α-AlF3(01-12) at its fivefold site, reaction Al* + 3 F* + 2 PEt3(g) → Al vacancy + AlF3(PEt3)2(g) at a top Al atom (originally bonded to 5 F), 1.92 nm² cell / ωB97M-V//r²SCAN+rVV10 (remark: not checked against measurements) / overall reaction energy per removed atom: 3.19 eV
bulk Co in P63/mmc, etch reaction Co(s) + 2 HCOOH(g) → Co(HCOO)2(g) + H2(g) / RPBE//r²SCAN+rVV10 (remark: only r2SCAN+rVV10 has a lab check's verdict; its electronic state is in doubt) / overall reaction energy per removed atom: 1.63 eV
clean β-Ga2O3(010) surface, reaction Ga* + 3 HCl(g) + 2 NMe3(g) → Ga vacancy holding 3 H + GaCl3(NMe3)2(g) at a top Ga atom (originally bonded to 3 O), 1.37 nm² slab cell / HSE06-D3(BJ)//r²SCAN+rVV10 (remark: not checked against measurements; the surface is metastable, as it has a lower form) / overall reaction energy per removed atom: -6.26 eV
bare rutile SnO2(110), reaction Sn* + 4 CH3SH(g) → Sn vacancy holding 4 H + Sn(SCH3)4(g) at a top Sn atom (originally bonded to 5 O), 1.29 nm² cell / ωB97M-V//r²SCAN+rVV10 (remark: r2SCAN+rVV10 missed its lab check on which materials etch; sensitive to the slab's thickness) / overall reaction energy per removed atom: -2.18 eV
bulk solid CuCl2 in C2/m, etch reaction CuCl2(s) + CNCH3(g) → CuCl2(CNCH3)(g) / r²SCAN+rVV10 / overall reaction energy per removed atom: 0.59 eV
bulk solid PbF2 in Fm-3m, etch reaction PbF2(s) + 2 CH4(g) → Pb(CH3)2(g) + 2 HF(g) / HSE06-D3(BJ)//r²SCAN+rVV10 (remark: only r2SCAN+rVV10 has a lab check's verdict) / overall reaction energy per removed atom: 5.25 eV
fluorinated α-Al2O3(0001), θ(F) = 10.2 nm⁻², reaction Al* + 3 F* + 3 CH3COOH(g) → Al vacancy + Al(CH3COO)3(g) + 3 HF(g) at a top Al atom (originally bonded to 3 F and 3 O), 1.37 nm² supercell with the surface rebuilt / r²SCAN+rVV10 (remark: this method missed its lab check on which materials etch; the surface has many rebuilt forms, and lower ones may exist) / overall reaction energy per removed atom: 4.36 eV
fluorinated monoclinic HfO2(-111), with 18.3 F per nm², reaction Hf* + 4 F* + en(g) → Hf vacancy + HfF4(en)(g) (en = ethylenediamine) at a top Hf atom (originally bonded to 6 F; already out on the surface, 6.3 Å from its lattice site), in a rebuilt form of the surface, 1.31 nm² cell / RPBE//r²SCAN+rVV10 (remark: not checked against measurements; the surface has many rebuilt forms, and lower ones may exist; the surface is metastable, as it has a lower form) / overall reaction energy per removed atom: -0.29 eV
bulk solid GaF3 in R-3c, etch reaction GaF3(s) + HBr(g) → GaF2Br(g) + HF(g) / rev-vdW-DF2//r²SCAN+rVV10 (remark: only r2SCAN+rVV10 has a lab check's verdict) / overall reaction energy per removed atom: 1.66 eV
amorphous ZrF4, reaction Zr* + 4 F* + 3 Sn(acac)2(g) → Zr vacancy + ZrF(acac)3(g) + 3 SnF(acac)(g) at a top Zr atom (originally bonded to 6 F), 1.39 nm² cell / r²SCAN+rVV10 (remark: this method missed its lab check on which materials etch; one site of one small amorphous model) / overall reaction energy per removed atom: 2.09 eV
bulk SnF4 in I4/mmm, etch reaction SnF4(s) + 3 HCOOH(g) → SnF(HCOO)3(g) + 3 HF(g) / rev-vdW-DF2//r²SCAN+rVV10 (remark: only r2SCAN+rVV10 has a lab check's verdict) / overall reaction energy per removed atom: 1.01 eV
fluorinated monoclinic ZrO2(-111), with 18.0 F per nm², reaction Zr* + 4 F* + 2 CH4(g) → Zr vacancy + ZrF2(CH3)2(g) + 2 HF(g) at a top Zr atom (originally bonded to 6 F; already out on the surface, 6.4 Å from its lattice site), in a rebuilt form of the surface, 1.33 nm² cell / r²SCAN+rVV10 (remark: this method missed its lab check on which materials etch; the surface has many rebuilt forms, and lower ones may exist; the surface is metastable, as it has a lower form) / overall reaction energy per removed atom: 7.40 eV
5-fold site on the ScF3(100) surface, reaction Sc* + 3 F* + 3 Hdmae(g) → Sc vacancy + Sc(dmae)3(g) + 3 HF(g) (dmae = 2-dimethylaminoethoxide) at a top Sc atom (originally bonded to 5 F), 1.62 nm² slab cell / ωB97M-V//r²SCAN+rVV10 (remark: r2SCAN+rVV10 missed its lab check on which materials etch; includes a rearrangement of the surface; the vacancy's form may be peculiar to r2SCAN+rVV10) / overall reaction energy per removed atom: 5.27 eV
(111) surface of CdF2, reaction Cd* + 2 F* + 2 H2(g) → Cd vacancy + CdH2(g) + 2 HF(g) at a top Cd atom (originally bonded to 7 F), 1.50 nm² slab cell / HSE06-D3(BJ)//r²SCAN+rVV10 (remark: r2SCAN+rVV10 missed its lab check on which materials etch) / overall reaction energy per removed atom: 4.36 eV
(110) surface of MgF2, reaction Mg* + 2 F* + en(g) → Mg vacancy + MgF2(en)(g) (en = ethylenediamine) at a top Mg atom (originally bonded to 5 F), 1.58 nm² slab cell / rev-vdW-DF2//r²SCAN+rVV10 (remark: not checked against measurements) / overall reaction energy per removed atom: 3.47 eV
(110) surface of CuCl, reaction Cu* + Cl* + CO(g) → Cu vacancy + CuCl(CO)(g) at a top Cu atom (originally bonded to 3 Cl), 1.60 nm² slab cell / r²SCAN+rVV10 (remark: not checked against measurements; the whole slab distorted, so it may not be the real surface) / overall reaction energy per removed atom: 0.69 eV